Simulation summary

Compound	System	Method	Remark	Result
Si vacancy near the interface of amorphous SiO$_2$ on amorphous InGaZnO$_4$	z = 1.8 Å into amorphous SiO$_2$, with z = 0 at interface 1	HISS	one site in one model; a metastable level in HSE06; includes a wider rearrangement of the stack; the same calculation in HSE06 missed its lab check	thermodynamic transition level ε(0/-1) relative to the valence band maximum of amorphous InGaZnO$_4$ 2.69 eV
N on O's site with added H near the interface of amorphous Al2O3 on amorphous InGaZnO4	0.2 Å into the amorphous InGaZnO4 from interface 1	HISS	one site in one model; a metastable level in HSE06; the passivant doesn't stay bonded at the defect; the same calculation in HSE06 missed its lab check	thermodynamic transition level ε(+1/0) relative to the valence band maximum of amorphous InGaZnO$_4$ 1.69 eV